1. HfTiMoZn (P4mm, No. 99): r²SCAN reflectivity (450 nm) 52 %, reflectivity (550 nm) 47 %, reflectivity (633 nm) 48 %, reflectivity (650 nm) 50 %
2. Mg3Zn4Ga2 (C2/m): r²SCAN reflectivity (450 nm) 79 %, reflectivity (550 nm) 76 %, reflectivity (633 nm) 72 %, reflectivity (650 nm) 71 %
3. Zr2CuAl (P4/mmm, No. 123): r²SCAN reflectivity (450 nm) 49 %, reflectivity (550 nm) 52 %, reflectivity (633 nm) 60 %, reflectivity (650 nm) 61 %
4. Mg4Rh2In3 (C2/m, No. 12): r²SCAN reflectivity (450 nm) 47 %, reflectivity (550 nm) 50 %, reflectivity (633 nm) 55 %, reflectivity (650 nm) 56 %